Simulation summary

When CuAl3SiAs4Te (space group P1, no. 1) is calculated with r2SCAN meta-GGA, the net magnetization is 0.0 μB/atom.

When baddeleyite-type NbON (space group P2_1/c, no. 14) is calculated with r²SCAN+rVV10, the net magnetization is 0.0 μB/atom.

When Gd8W9Mo3O48 (space group R3) is calculated with HSE06 hybrid DFT (remark: the magnetic order is undecided), the net magnetization is 0.0 μB/atom.

We ran r²SCAN+rVV10 on Li2Mg2GaAlN4 (space group P21) and found that its net magnetization is 0.0 μB/atom.

We ran r2SCAN meta-GGA on V4Be2C5 (space group P-3m1, no. 164) and found that its net magnetization is 0.0 μB/atom.

We ran r²SCAN+rVV10 on CdZnTe2 (space group I-42d, no. 122) and found that its net magnetization is 0.0 μB/atom.

We ran r2SCAN meta-GGA on Sn5O8 (space group P4_2/m, no. 84) and found that its net magnetization is 0.0 μB/atom.

We ran PBE0 on anatase HfO2 and found that its net magnetization is 0.0 μB/atom.

We ran r2SCAN meta-GGA on Co4PtGa5 (space group R-3m, no. 166) and found that its net magnetization is 0.2 μB/atom.

We ran DFT (PBEsol) on Li3PtGe3 (space group P-4m2) and found that its net magnetization is 0.0 μB/atom.

When Ta2AuC (space group P6_3/mmc, no. 194) is calculated with DFT (PBEsol), the net magnetization is 0.0 μB/atom.

We ran r2SCAN meta-GGA on CrMnSi4 (space group F222, no. 22) and found that its net magnetization is 0.0 μB/atom.

When CeSn7O16 (space group Fmmm) is calculated with HSE06 hybrid DFT, the net magnetization is 0.0 μB/atom.

We ran r2SCAN meta-GGA on W5Si9P (space group I4mm) and found that its net magnetization is 0.0 μB/atom.

We ran r²SCAN+rVV10 on LiIrSn4 (space group I4/mcm) and found that its net magnetization is 0.0 μB/atom.

We ran HSE06 hybrid DFT on ScTa3S6 (space group P6_322, no. 182) and found that its net magnetization is 0.0 μB/atom.